Computed values

With r²SCAN, we obtain for AsLa4N3 (Pmmn, No. 59) a volumetric mass density of 6.41 g/cm3, an E_coh of 5.64 eV atom⁻¹ and a total density of states (TDOS) at EF of 0.023 per eV per atom.
Calculations on the (111) facet of Ru4Sc2SnTe (P4/mmm, No. 123) with r²SCAN yield an E_surf of 2.02 J/m2.
Calculations on BeC3MgSi2 (P6_3/mmc, No. 194) with r²SCAN yield a mean atomic volume of 9.6 Å3/atom.
Calculations on C8Nb3Y6 (P-31m, No. 162) with r²SCAN yield a ΔEf of -0.46 eV atom⁻¹.
Calculations on BaLaO8Y4 (Pmn2_1, No. 31) with r²SCAN yield a bulk modulus of 128 GPa.
With r2SCAN+rVV10, we obtain for SrTi4Zn (P-3m1, No. 164) (remark: the magnetic order is undecided) a highest magnetic moment on any atom of 0.11 μ_B, a saturation magnetic polarisation Js of 0.02 T and an absolute DOS spin polarization at EF of 7 %.
With r²SCAN, we obtain for Ga2KS4Tl (C2/c, No. 15) a theoretical band gap Eg of 2.95 eV.
Calculations on BiO4Sr2 (Pbam, No. 55) with r2SCAN+rVV10 yield a total magnetic moment per atom of 0.00 μ_B/atom.
Calculations on Zr21Si6C6N22 (P-3m1) with r²SCAN yield an energy relative to competing phases of 57 meV atom⁻¹, an E_coh of 6.97 eV atom⁻¹ and a total density of states (TDOS) at EF of 0.24 per eV per atom.
With r²SCAN, we obtain for As2KLiSi (Fddd, No. 70) a total magnetic moment per atom of 0.00 μ_B/atom.
With r²SCAN, we obtain for Ge2InLa2 (P4/mbm, No. 127) a bulk modulus of 61 GPa.
Calculations on AlC2LiSi (P2_1/c, No. 14) with r²SCAN yield a mean atomic volume of 10.7 Å3/atom.
With HSE06, we obtain for KO12RbTa2Te2 (Imm2, No. 44) a total magnetic moment per atom of 0.00 μ_B/atom.
Calculations on I4KNa3Sr2Te2 (C2/m, No. 12) with r2SCAN+rVV10 yield a mean atomic volume of 36.1 Å3/atom.
With r²SCAN, we obtain for C2UW (Pnma, No. 62) a rigidity modulus of 154 GPa and an E of 384 GPa.
Calculations on Ga5KRh4 (P4/nmm, No. 129) with r2SCAN+rVV10 yield a total magnetic moment per atom of 0.00 μ_B/atom.